orthorhombic FO2Ta [Imma], neutral Va_O defect (site 1 of 2), 32-site supercell; r2SCAN meta-GGA; mean outward shift of the defect site's first shell of neighbours: 0.058 Å; largest shift of a host atom: 0.130 Å
Y3Pd8Cu [Cm], neutral Pd vacancy (site 2 of 4), 36-atom cell, from the pure elements; PET-OMAD-S (machine-learned potential); formation energy: 1.71 eV
ScAu2Si [Cmcm], (001) surface, 13.9 Å film; LDA (VWN) (remark: doubtful: it includes the strain energy of another functional's geometry); surface energy: 1.75 J/m2
tetragonal MgO4Se(100) surface [I-4], film 8.1 angstroms in thickness; HSE06 hybrid DFT; calculated smallest direct gap: 5.904 eV